Computed values

SiSb4Te7 (space group P-3m1), In substituting for Si, 1 in 4 by optPBE-vdW => substitutional energy -0.88 eV
Ca2Ge3Pd4Si (space group No. 21), substitutional zirconium on the calcium site (Zr_{Ca}), 1 out of 6 by HSE06 (remark: doubtful) => substitutional energy 0.48 eV